First-principles data

According to DFT-r2SCAN, the (101) surface of RuIrO4 (I41md) (ending in O over RuO2, O and Ir and, on the other side, ending in Ru over O and IrO2) has a mean surface energy γ of 2.37 J/m² and a mean direction-averaged surface stress (tensile positive) of -0.4 N/m. According to DFT-r2SCAN, an isolated Mo solute atom in V₃GeN (Cmcm) (remark: it replaces V) has a dissolution enthalpy under solute-saturated conditions of 0.58 eV and a solute misfit volume of 2.6 Å³ per solute atom.